When tetragonal Pb₂TeS (P4/mmm) is calculated with DFT-PBEsol, the volume per atom is 29.9 Å^3/atom. When a sheet of PbSeO3 (P21/m) (2 layers) is calculated with rVV10, the average nearest-neighbor distance is 1.872 angstrom, the vertical height h between the lowest and highest atoms is 7.261 angstrom and the average layer-to-layer distance is 4.219 angstrom.